Q: What does r2SCAN-D4//PBE0-D3(BJ) give for the gas-phase reaction TiCp2Me2 + NH3 → TiCp2Me(NH2) + CH4 (remark: not checked against measurements)?
A: The reaction enthalpy at 298 K is -104.6 kJ/mol.

Q: What does CCSD(T) with measured sublimation enthalpies give for the reaction Ir(C2H4)2Cp(g) + 19/2 H2(g) → Ir(s) + C2H4(g) + 7 CH4(g)?
A: The reaction enthalpy at 298 K is -7.16 eV.

Q: What does LAK on r2SCAN geometries give for a Ga atom (neighbours O at 1.84, 1.87 and 1.89 Å; nearest metal Ga at 3.01 Å; 1.67 Å from the defect) with the most spin in its sphere at an O vacancy (charge +1; the missing O was bonded to 3 Ga; nearest metals Ga at 1.7 Å, Ga at 2.1 Å, Ga at 2.4 Å, Ga at 3.2 Å and Ga at 3.4 Å) in amorphous form of Ga<sub>2</sub>O<sub>3</sub> (remark: not checked against measurements; a learned potential made the glass; the isotropic part lacks core polarization; this form is never the stable one in HSE06)?
A: The isotropic ⁶⁹Ga hyperfine coupling is 3787 MHz, the principal ⁶⁹Ga hyperfine value (smallest in size) is 3706 MHz, the principal ⁶⁹Ga hyperfine value (middle in size) is 3708 MHz and the principal ⁶⁹Ga hyperfine value (largest in size) is 3948 MHz.

Task: estimate the rev-vdW-DF2//r2SCAN+rVV10 result for the reaction O-H* + MoO2Cl2 → O-MoO2Cl* + HCl at a full inhibitor layer of hexamethyldisilazane (bound by SiMe3(NHSiMe3) + H* → SiC3H9* + SiC3H11N; 2.8 per nm²), less one molecule per cell, on a-SiO<sub>2</sub> with a surface OH coverage of 4.1 per nm² (supercell area of 1.45 nm²) (remark: not checked against measurements; one patch of a glass that a learned potential made; the slab has a lower form).
Answer: transition-state energy (relative to the separated reactants) 0.34 eV, activation barrier (from the adsorbed state) 0.79 eV, reaction energy (from the separated reactants to the adsorbed products) -0.17 eV and reaction energy (from the separated reactants to the separated products) 0.20 eV

Task: estimate the HSE06 result for an O vacancy decorated with NH near the interface of amorphous Al<sub>2</sub>O<sub>3</sub> on amorphous In<sub>3</sub>GaZn<sub>2</sub>O<sub>8</sub> (within non-crystalline In<sub>3</sub>GaZn<sub>2</sub>O<sub>8</sub>, 0.4 Å from interface no. 1) (remark: one site in one model; a metastable level; the glass itself may hold the carrier; includes a wider rearrangement of the stack; this method missed its lab check).
Answer: transition level above valence band of amorphous In3GaZn2O8 (+3/+2) 1.93 eV

Q: What does LAK on r2SCAN geometries give for As-substituted 4H-SiC (P63mc, 2.08% of C atoms replaced, dopant density 1.0×10²¹ cm⁻³) (ordered neutral h-site dopants, 4 Si neighbors, undoped-host lattice (r2SCAN), site sym. 3m, w/o SOC) (remark: the same calculation in HSE06 missed its lab check; another form is close in energy, and other methods may prefer it)?
A: The optical effective mass of the electrons is 0.457 m_e and the unscreened plasma energy is 1.74 eV.

Task: estimate the r2SCAN-D4/SMD//B3LYP-D4 result for the aqueous cleavage of the Al-O bond of Al(OH)2(H2O)-OSi(OH)3 (a cluster model of a silicate of Al) by oxalic acid (3 additional explicit water molecules, 1 M etchant, pathway in which the metal first binds the incoming group) (remark: this method missed its lab check; the metal has fewer neighbors than in many solids, so may react far more easily than its film; the metal may hold too few waters; ωB97M-V's barriers on metals are below measured ones; forms with a further bridge, which can be much lower, were left out).
Answer: Gibbs energy barrier at 25 °C (largest rise from the reactants or any minimum reached first) 55.2 kJ/mol and log10 of the Eyring rate per bond in s⁻¹ (25 °C, 1 mol/L of etchant) 3.1

Q: What does ωB97M-V//ωB97X-D3(BJ) give for the gas-phase dissociation SiMe(OH)2 → SiMe(OH) + OH (remark: not checked against measurements)?
A: The bond dissociation energy at 0 K is 3.77 eV.